| Formula | Space group | Functional | Remark | Ta₃Te₂–Ta₃S₂ mixing energy (I4/mmm endmembers as reference) [meV per atom] |
|---|---|---|---|---|
| S₃Ta₆Te | Amm2 | rev-vdW-DF2 | doubtful | -3.301 |
| STa₃Te | Cmcm | DFT-LDA | doubtful: it includes the strain energy of another functional's geometry | -9.051 |